Simulation summary

β-Ga₂O₃, lithium-for-gallium substitution adjacent to a chlorine-for-oxygen substitution, charge 0, spin 1/2, on the Ga site with 4 O at a mean 1.84 Å and the O site with 3 Ga at a mean 1.91 Å, about C1 symmetry, nucleus: Li with 3 O at 1.78 to 1.88 Å and 1 Cl at 2.27 Å, part of the defect, 1.88 Å from the atom with the most spin / PBEsol on HSE06 geometries (remark: the sign means little, as η is near 1) / ⁷Li quadrupolar coupling constant CQ: -0.32 MHz